DFT results

compound  space group  case  method  remark  result  experiment
Nb3B2  P4/mbm  Mn substituting for Nb (12-fold site), 8.33% Mn  WC  -  electronic density of states near the Fermi level (within about 0.4 eV) 0.359 states/eV per atom  -
Zr$_{2}$N  P-3m1  neutral carbon interstitial defect (C$_{\mathrm{i}}$), 27-atom cell  EV93  -  electronic density of states near the Fermi level (within about 0.4 eV) 0.632 states/eV per atom  -
Ta$_{3}$CN$_{2}$  P-6m2  substitutional silicon on the carbon site (Si$_{\mathrm{C}}$), 1 in 8  HSE06 hybrid DFT  -  electronic density of states near the Fermi level (within about 0.4 eV) 0.323 states/eV per atom  -
Ge$_{7}$Si$_{4}$C  Cm  neutral germanium vacancy (V$_{\mathrm{Ge}}$) (site 6 of 7), 36-atom cell  HSE06 hybrid DFT  -  electronic density of states near the Fermi level (within about 0.4 eV) 0.168 states/eV per atom  -
Ni$_{3}$InSnSe$_{2}$  R-3m  -  HSE06 hybrid DFT  -  electronic density of states near the Fermi level (within about 0.4 eV) 0.301 states/eV per atom  -
rhombohedral divanadium trioxide  -  -  TM  -  electronic density of states near the Fermi level (within about 0.4 eV) 0.587 states/eV per atom; near-E$_{F}$ spin polarization 75.67 %; maximum spin magnetic moment on a single atom 1.858 μB  ordered moment = 1.2 μB (for V)
anti-ThCr2Si2-type La$_{2}$BiO$_{2}$  -  substitutional magnesium on the bismuth site (Mg$_{\mathrm{Bi}}$), 11.1% Mg  r2SCAN meta-GGA  doubtful: the k-mesh, or the interpolation on it, may be too coarse  electronic density of states near the Fermi level (within about 0.4 eV) 0.168 states/eV per atom  -
SrYPt$_{2}$P$_{2}$  P-3m1  substitutional arsenic on the phosphorus site (As$_{\mathrm{P}}$), 1 in 8  PBEsol+D3(BJ)-ATM  -  electronic density of states near the Fermi level (within about 0.4 eV) 0.354 states/eV per atom  -
PdAl$_{2}$  Fm-3m  substitutional scandium on the aluminum site (Sc$_{\mathrm{Al}}$), 1 in 16  r2SCAN-L  -  electronic density of states near the Fermi level (within about 0.4 eV) 0.423 states/eV per atom  -
MoCu2Ru2Ni3  Pmm2  -  r2SCAN+rVV10  -  electronic density of states near the Fermi level (within about 0.4 eV) 1.051 states/eV per atom; mixing enthalpy with respect to Pmm2 MoRu$_{4}$Ni$_{3}$ and Pmm2 MoCu$_{4}$Ni$_{3}$ 38.83 meV/atom  -
UCu$_{5}$  F-43m  neutral uranium vacancy (V$_{\mathrm{U}}$), 24-atom cell  HSE06 hybrid DFT  -  electronic density of states near the Fermi level (within about 0.4 eV) 0.374 states/eV per atom; near-E$_{F}$ spin polarization 11.33 %; maximum spin magnetic moment on a single atom 1.920 μB  -
FeBi$_{2}$O$_{6}$  P4$_{2}$/mnm  substitutional titanium on the bismuth site (Ti$_{\mathrm{Bi}}$), 1 in 8  DFT (PBEsol)  -  electronic density of states near the Fermi level (within about 0.4 eV) 0.382 states/eV per atom; near-E$_{F}$ spin polarization -19.47 %; net spin magnetisation per cell 8.629 μB; maximum spin magnetic moment on a single atom 1.891 μB  -
VCrIr$_{6}$  P-6m2  substitutional palladium on the iridium site (Pd$_{\mathrm{Ir}}$) (site 2 of 2), 1 in 18  DFT (PBEsol)  -  electronic density of states near the Fermi level (within about 0.4 eV) 0.683 states/eV per atom  -
Sc3AlO  Pmmm  -  HSE06 hybrid DFT  -  electronic density of states near the Fermi level (within about 0.4 eV) 0.408 states/eV per atom; Hill shear modulus 43.21 GPa; polycrystalline Young's modulus (Hill) 113.0 GPa; Hill-averaged Poisson ratio 0.308; polycrystalline longitudinal sound velocity 6.728 km/s; polycrystalline transverse sound velocity 3.543 km/s  -
Au$_{3}$Ag$_{5}$In$_{4}$  P3m1  neutral silver vacancy (V$_{\mathrm{Ag}}$) (next to 9 Ag and 3 In), 48-atom cell  DFT (PBEsol)  -  electronic density of states near the Fermi level (within about 0.4 eV) 0.295 states/eV per atom  -
Ba2Pt3PdGa4  C222  Li substituting for Ga (site 2 of 3), 1 in 12  DFT (PBEsol)  -  electronic density of states near the Fermi level (within about 0.4 eV) 0.517 states/eV per atom  -
Zr2Ti3Al  P-62c  -  SCAN+rVV10  -  electronic density of states near the Fermi level (within about 0.4 eV) 1.159 states/eV per atom  -
Mg$_{2}$Sc$_{3}$Pt$_{3}$  P6$_{3}$/mcm  substitutional cobalt on the platinum site (Co$_{\mathrm{Pt}}$), 1 in 12  DFT (PBEsol)  -  electronic density of states near the Fermi level (within about 0.4 eV) 0.711 states/eV per atom  -
TaVPd$_{6}$  P4/mmm  -  HSE06 hybrid DFT  -  electronic density of states near the Fermi level (within about 0.4 eV) 0.189 states/eV per atom; maximum spin magnetic moment on a single atom 2.262 μB  -
Sc8N5  R-3m  neutral Sc vacancy (site 1 of 4), 52-atom cell  r2SCAN+rVV10  -  electronic density of states near the Fermi level (within about 0.4 eV) 0.455 states/eV per atom  -
TiW$_{2}$Mo$_{4}$Al  R-3m  -  r2SCAN+rVV10+SOC  -  electronic density of states near the Fermi level (within about 0.4 eV) 0.746 states/eV per atom  -
Ti2WRu  P4/mmm  Pd substituting for Ru, 25% Pd  DFT (PBEsol)  -  electronic density of states near the Fermi level (within about 0.4 eV) 0.781 states/eV per atom  -
Cu$_{2}$Al  I4$_{1}$/amd  -  HISS  -  electronic density of states near the Fermi level (within about 0.4 eV) 0.183 states/eV per atom  -
Pt$_{3}$B  P222$_{1}$  -  DFT (PBEsol)  -  electronic density of states near the Fermi level (within about 0.4 eV) 0.473 states/eV per atom  -
Ti$_{4}$MnCu  P4/mmm  substitutional hafnium on the titanium site (Hf$_{\mathrm{Ti}}$) (13-fold site), 1 in 16  r2SCAN+SOC  -  electronic density of states near the Fermi level (within about 0.4 eV) 1.249 states/eV per atom  -
HfZr$_{2}$Pd  P4/mmm  neutral hafnium vacancy (V$_{\mathrm{Hf}}$), 32-atom cell  HISS  -  electronic density of states near the Fermi level (within about 0.4 eV) 0.770 states/eV per atom  -
CaLaZn  I4mm  neutral lanthanum-on-calcium antisite defect (La$_{\mathrm{Ca}}$), 27-atom cell  HISS  -  electronic density of states near the Fermi level (within about 0.4 eV) 0.739 states/eV per atom  -
Fe$_{3}$CoRh$_{4}$As$_{8}$  Cm  -  DFT-LDA  -  electronic density of states near the Fermi level (within about 0.4 eV) 0.496 states/eV per atom  -
BaScO$_{3}$  Pm-3m  substitutional indium on the scandium site (In$_{\mathrm{Sc}}$), 1 in 8  DFT-LDA  -  electronic density of states near the Fermi level (within about 0.4 eV) 0.948 states/eV per atom  -
Ta$_{3}$WS$_{6}$Se$_{2}$  Imm2  substitutional tellurium on the selenium site (Te$_{\mathrm{Se}}$), 1 in 4  r2SCAN+D3(BJ)-ATM+SOC  -  electronic density of states near the Fermi level (within about 0.4 eV) 0.453 states/eV per atom  -
YMo$_{2}$W$_{2}$Cu$_{3}$O$_{12}$  C2/m  -  HSE03  -  electronic density of states near the Fermi level (within about 0.4 eV) 0.178 states/eV per atom; near-E$_{F}$ spin polarization -21.00 %  -
TiCr2  Fd-3m  Sb substituting for Cr, 1 in 16  r2SCAN+rVV10  -  electronic density of states near the Fermi level (within about 0.4 eV) 0.731 states/eV per atom  -